Simulation summary

compound, case, functional, remark, "E_seg (best site, relative to the matching site in bulk CuAl2, negative if bound) [eV]"
Al substituting for Cu at the (211) twin boundary in θ-CuAl2, number of solute atoms per unit GB area = 1.36 nm⁻², DFT (r2SCAN), not checked against measurements; may include another fault beside the boundary, -0.39